Tl2WO4 (space group C2221) by r2SCAN+rVV10 => energy relative to the most stable decomposition products 14 meV per atom
Sr6Pb12(OH)4S15Br2 (space group C2/m) by vdW-DF3-opt2 => energy relative to the most stable decomposition products 21 meV per atom
BiRh4Te7 (space group R3) by r2SCAN meta-GGA (remark: with spin-orbit coupling) => energy relative to the most stable decomposition products 32 meV per atom
Bi2O3 (space group R3) by r2SCAN meta-GGA => energy relative to the most stable decomposition products 38 meV per atom
Au2Ti6N5 (space group R-3m) by r2SCAN meta-GGA => energy relative to the most stable decomposition products 27 meV per atom, total DOS at the Fermi energy 0.56 per eV per atom
ScNbO4 (space group C2/m) by r2SCAN meta-GGA => energy relative to the most stable decomposition products 21 meV per atom
Ta7V7WPoO40 (space group Cm) by r2SCANh => energy relative to the most stable decomposition products 26 meV per atom
BaTiO3 (space group C2221) by r2SCAN meta-GGA => energy relative to the most stable decomposition products 29 meV per atom
V5W4S (space group Cmcm) by r2SCAN meta-GGA => energy relative to the most stable decomposition products 44 meV per atom, total DOS at the Fermi energy 0.60 per eV per atom
CeY11Co35GaB24 (space group Amm2) by r2SCAN meta-GGA => energy relative to the most stable decomposition products 56 meV per atom
Sr3Y8CrF32 (space group Cm) by r2SCAN0 => energy relative to the most stable decomposition products 56 meV per atom
SiTe2 (space group P63mc) by r2SCAN+rVV10 => energy relative to the most stable decomposition products 121 meV per atom, total DOS at the Fermi energy 0.53 per eV per atom
AgMo2O7 (space group P21) by r2SCAN+U => energy relative to the most stable decomposition products 54 meV per atom
Li4MgZn2S5 (space group P-4m2) by r2SCAN meta-GGA => energy relative to the most stable decomposition products 24 meV per atom
Li2Ni4O5 (space group P-3m1) by r2SCAN+U+rVV10 => energy relative to the most stable decomposition products 10 meV per atom
ordered K0.25Na0.75MgH3 (space group Im-3) by r2SCAN meta-GGA => energy relative to the most stable decomposition products 6 meV per atom
Y2Tc3Ga (space group P63/mmc) by r2SCAN meta-GGA => energy relative to the most stable decomposition products 10 meV per atom, total DOS at the Fermi energy 0.62 per eV per atom
HfNb9C2P7SBr (space group R3m) by r2SCAN+D4 => energy relative to the most stable decomposition products 31 meV per atom, total DOS at the Fermi energy 0.24 per eV per atom
Ba2NdFe3O9 (space group P-3c1) by r2SCAN+U => energy relative to the most stable decomposition products 35 meV per atom
Co3Ni2Ga4Ge2 (space group Immm) by r2SCAN meta-GGA => energy relative to the most stable decomposition products 118 meV per atom, cohesive energy 4.02 eV atom⁻¹, total DOS at the Fermi energy 0.29 per eV per atom
Ti2W2AlC3 (space group P63/mmc) by r2SCAN meta-GGA => energy relative to the most stable decomposition products 18 meV per atom, cohesive energy 7.04 eV atom⁻¹, total DOS at the Fermi energy 0.35 per eV per atom
BaGa4O7 (space group P-31c) by r2SCAN meta-GGA => energy relative to the most stable decomposition products -5 meV per atom
TiZnAl17As19 (space group P1) by r2SCAN+rVV10 => energy relative to the most stable decomposition products 42 meV per atom
PbBi30TcSe40S8 (space group P1) by r2SCAN+rVV10 => energy relative to the most stable decomposition products 100 meV per atom
CdAlBS4 (space group I-4) by r2SCAN+rVV10 => energy relative to the most stable decomposition products 17 meV per atom
AgMgGe22O46 (space group P-1) by r2SCAN meta-GGA => energy relative to the most stable decomposition products 60 meV per atom
Mg2Ga4O2S5Cl2 (space group P-3m1) by r2SCAN+rVV10 => energy relative to the most stable decomposition products 77 meV per atom
MgSc8In22TcS48 (space group R3) by r2SCAN meta-GGA => energy relative to the most stable decomposition products 56 meV per atom
TaCu3Po4 (space group P-43m) by r2SCAN+rVV10 (remark: with spin-orbit coupling) => energy relative to the most stable decomposition products 51 meV per atom
ordered BeGe0.5Si0.5P2 (space group I-42m) by r2SCAN+rVV10 => energy relative to the most stable decomposition products 4 meV per atom
W3Te2Se4 (space group Cm) by r2SCAN+rVV10 => energy relative to the most stable decomposition products 23 meV per atom
BaLaPt4 (space group F-43m) by r2SCAN meta-GGA => energy relative to the most stable decomposition products 49 meV per atom, total DOS at the Fermi energy 0.74 per eV per atom